Computed values

crystal & case & theory & remark & result \\
\hline
amorphous Si3N4 with 4.3 NH2 and 4.3 NH per nm² & reaction N-H* + HfCp(NMe2)3 → N-Hf(C5H5)(NMe2)2* + HNMe2 (HfCp(NMe2)3 = (cyclopentadienyl)tris(dimethylamido)hafnium) at a full inhibitor layer of hexafluoroacetylacetone (enol) (bound by Hhfac + NH2* → C5HO2F6* + NH3; 1.7 per nm²), 1.16 nm² cell & r²SCAN+rVV10 & an unconfirmed saddle; one patch of a glass that a learned potential made; the slab has a lower form & shorter forming-or-breaking H-N distance at the TS 1.03 Å; TS H···N distance, longer reacting contact 2.18 Å; shorter forming-or-breaking Hf-N distance at the TS 2.28 Å; TS Hf···N distance, longer reacting contact 2.98 Å \\
a-HfO$_{2}$ with an OH site density of 6.7 sites/nm² & reaction O-H* + HfCp(NMe2)3 → O-Hf(C5H5)(NMe2)2* + HNMe2 (HfCp(NMe2)3 = (cyclopentadienyl)tris(dimethylamido)hafnium) at a full inhibitor layer of ethanethiol (bound by EtSH + OH* → C2H5S* + H2O; 3.3 per nm²), less one molecule per cell,, slab cell with a surface area of 1.19 nm² & r²SCAN+rVV10 & one patch of a glass that a learned potential made & d(H–N) of the reacting pair at the TS 1.39 Å; d(Hf–O) of the reacting pair at the TS 2.35 Å; d(O–H) of the reacting pair at the TS 1.16 Å; d(Hf–N) of the reacting pair at the TS 2.28 Å \\